Computed values

## Al3GaGe4Se4 (Pm)
rVV10 results
remark: doubtful: the gap is so narrow that the bands may be inverted
effective mass of electrons: 0.06 m_e

## Cu₂ZnSiS₃Te (Cm)
r2SCAN meta-GGA results
effective mass of electrons: 0.23 m_e